DFT results

Crystal & Symmetry & Case & Functional & Result \\
\hline
rhombohedral TiSiC$_2$ & R3m & uniaxial strain ∥ [1$\bar{1}$00]: +2% & DFT (PBEsol) & calculated bandgap energy 1.10 eV \\
In2GaN3 & P-3m1 & on the lattice of Sc2GaN3 & hybrid DFT (HSE06) & calculated minimum direct band gap 2.690 eV \\
orthorhombic Ti$_2$ZrWN$_2$ & Amm2 & - & LAK & calculated bandgap energy 0.00 eV \\
cubic ZnCsCl$_3$ & Pm$\bar{3}$m & - & DFT (r2SCAN) & calculated minimum direct band gap 2.304 eV \\